Calculated properties

rev-vdW-DF2 run on TiPtSe4 (No. 10), at 1.5 GPa finished: average DOS within approximately ±0.2 eV of the Fermi level = 0.361 states/eV per atom
DFT (PBEsol) run on TiRu8 (No. 139) finished: V/N = 13.6 Å³/atom
PET-OMat-S (machine-learned potential) run on Hf2Cu2SnSiAs2 (No. 115) finished: K0 = 117 GPa
r2SCAN meta-GGA run on Ca2Ir4InGe3 (P-4m2), -3.6% uniaxial strain along [001], other dimensions held finished: uniaxial stress σ (positive in tension) = -8.151 GPa
MACE-MPA-0 (machine-learned potential) run on Mg4ZnCdSe6 (No. 5) (remark: without LO-TO splitting) finished: ω_max(Γ) = 265 cm⁻¹
DFT-LDA run on Pd5NiGe4 (No. 6), +1.5% uniaxial deformation along [100], cell otherwise fixed finished: average DOS within approximately ±0.2 eV of the Fermi level = 0.211 states/eV per atom
DFT (PBEsol) run on RuPt8 (I4/mmm) finished: 589 nm reflectivity = 77.41 %, refractive index at 589 nm = 2.191
r2SCAN meta-GGA run on Nb3VCrN5 (No. 160) finished: a = 3.092 Å, cell length c = 36.74 Å, ρ = 7.399 g/cm3, mean nearest-neighbor separation = 2.123 Å